According to r2SCAN with HSE06 band edges, a H_{i} center in magnesium mercury sulfide Mg2HgS3 (Fdd2, no. 43) has an unpaired electron count at charge +1 of 0.00, an unpaired electron count at charge 0 of 1 and an unpaired electron count at charge -1 of 0.00.
At the r2SCAN with HSE06 band edges level, a Sm_{Ca} center in barium calcium palladium oxide Ba2CaPd3O6 (Fmmm, no. 69) (remark: further charges may be stable; 4f levels left out) shows a (0/+1) thermodynamic transition level above the valence band edge of 1.97 eV and a (0/+1) thermodynamic transition level below the conduction band edge of 1.09 eV.